Computed values

NiSi-on-NiSi(111) thermal ALD (Ni/Si-terminated starting surface, Ni(CO)4 pulse then Si2H6 pulse), doses: 10 Pa for 2 s then 100 Pa for 10 s, with 5 s purges by a mean-field microkinetic model on r²SCAN+rVV10//rev-vdW-DF2 (worse than guessing on published processes) (remark: this model missed its lab check; growth from the precursor alone may be false; the model has no sink for the precursor's carbon, so any that stays limits growth; self-limited growth, off the film's composition) => net growth per cycle (GPC) of Ni at 300 °C 9.5 atoms/nm², net growth per cycle (GPC) of Si at 300 °C 19 atoms/nm²
thermal ALD of Ni on Ni(111) from Ni(EtCp)2, then NH3, doses: 10 Pa for 2 s then 100 Pa for 10 s, with 5 s purges by a mean-field microkinetic model on rev-vdW-DF2 (worse than guessing on published processes) (remark: this model missed its lab check; the model has no sink for the precursor's carbon, so any that stays limits growth; saturation is unsure, as dense layers rebuild the surface; self-limited growth) => net growth per cycle (GPC) of Ni at 400 °C 1.8 atoms/nm²